Calculated properties

[r²SCAN] AgHf2 (No. 139), dilute Mn impurity (remark: it replaces Ag): heat of solution at saturation = 0.69 eV, change of volume = -0.5 Å³ per solute atom, solute moment = 4.1 μB
[r²SCAN] L12 TiPt3 (Pm-3m), dilute Mn solute (remark: it replaces Ti): heat of solution at saturation = -0.44 eV, change of volume = -0.5 Å³ per solute atom, solute moment = 4.3 μB
[r²SCAN] θ-tantalum mononitride (No. 187), dilute Rh impurity (remark: it replaces Ta): heat of solution at saturation = 2.85 eV, change of volume = 0.2 Å³ per solute atom, solute moment = 0.6 μB
[r2SCAN+rVV10] In2SbAs (P-4m2), dilute Pt solute (remark: it replaces Sb): heat of solution at saturation = 2.26 eV, change of volume = -17.1 Å³ per solute atom
[r²SCAN] NbTi3N4 (No. 221), dilute Mo impurity (remark: it replaces Nb): heat of solution at saturation = 0.15 eV, change of volume = -1.4 Å³ per solute atom
[r2SCAN+rVV10] Pt2Te3 (No. 166), dilute Si impurity (remark: it replaces Te): heat of solution at saturation = 1.42 eV, change of volume = -2.3 Å³ per solute atom
[r²SCAN] Ni9BaAs5 (No. 194), dilute Y impurity (remark: it replaces Ba): heat of solution at saturation = 0.79 eV, change of volume = -5.6 Å³ per solute atom
[r²SCAN] fluorite-type cobalt disilicide (No. 225), dilute B(Si): heat of solution at saturation = 1.85 eV, change of volume = -5.7 Å³ per solute atom
[r²SCAN] Cr3Nb3N (No. 227), dilute Si impurity (remark: it replaces Cr): heat of solution at saturation = -0.19 eV, change of volume = -2.0 Å³ per solute atom
[r²SCAN] Hf2C (No. 227), dilute Ga impurity (remark: it replaces C): heat of solution at saturation = 3.44 eV, change of volume = 13.8 Å³ per solute atom
[r²SCAN] orthorhombic nickel monosilicide (No. 62), dilute Sc impurity (remark: it replaces Si): heat of solution at saturation = 2.03 eV, change of volume = 6.9 Å³ per solute atom
[r²SCAN] NbSiAs (No. 129), dilute Se impurity (remark: it replaces As): heat of solution at saturation = 0.35 eV, change of volume = 1.9 Å³ per solute atom